## T2-Al2MgC2, Sn_Al center, 1 out of 12
r2SCAN results
remark: doubtful: it includes the strain energy of another functional's geometry
substitution energy: 4.7 eV

## WS2, neutral W-on-S antisite in a sheet, 36-atom cell
LDA results
height between the outermost atoms: 3.471 Å
mean outward shift of the defect site's first shell of neighbours: 0.022 Å
largest shift of a host atom: 0.115 Å

## Ga3PAsSb [P3m1], (11-20) surface, 4.1 Å film
PBE results
electron affinity: 3.7 eV

## calcite-type scandium borate, Be_B center, 1 out of 6
PBE results
remark: doubtful
net spin moment of the cell: 0.999 μB

## tungsten mononitride [P6_3mc], neutral B_i center, 36-atom supercell, N-rich conditions
PET-OMat-S (machine-learned potential) results
formation energy: 0.3 eV

## Al4InP5 [R3m], (11-20) slab, 7.8-Å-thick slab
HSE03 results
calculated smallest direct gap: 2.114 eV

## cubic STO, Ba_Sr center, 1 out of 8
vdW-DF-cx results
remark: doubtful: it includes the strain energy of another functional's geometry
substitution energy: 0.2 eV

## Ta2VScO8 [Imm2]
PBEsol results
formation energy: -2.9 eV/atom

## W2SSe3 [P-6m2]
HSE06@PBE results
calculated widest gap near the Fermi level: 1.018 eV
calculated gap between filled and empty levels: 1.018 eV

## α-aluminium sulfide [P6_1]
mBJ results
calculated widest gap near the Fermi level: 4.144 eV
calculated gap between filled and empty levels: 4.144 eV
expt.: band gap = 4.1 eV (α, 300 K)

## NiIrSi2 [Pmn2_1], (010) slab, 10.5-Å-thick slab
PBE results
density of states within about 0.2 eV of the Fermi level: 0.594 states/eV per atom

## VTi3ZrN5 [I4mm], (110) slab, 4.3-Å-thick slab
PBE results
work function: 2.7 eV

## AlGa4As5 [Cm], (11-20) slab, 4.0-Å-thick slab
PBEsol results
electron affinity: 3.7 eV

## B2NP [R3m], (11-20) slab, 8.7-Å-thick slab
PBEsol results
electron affinity: 4.7 eV

## Al3In2P2As3 [R3m]
SevenNet-l3i5 (machine-learned potential) results
lowest optical phonon at the zone centre (negative if imaginary): 40.24 cm⁻¹

## Cs3BrI2 [Cmmm], neutral I vacancy, 24-atom cell
PBEsol results
remark: doubtful
net spin moment of the cell: 0.930 μB